Calculated properties

compound, space group, method, softest optical mode frequency at q = 0 (negative if unstable) [cm-1]
Mn2FeCo, I4/mmm, MACE-MPA-0 (machine-learned potential), 138.1
HgZnSeTe, Pmn2_1, DFT (PBEsol), 19.57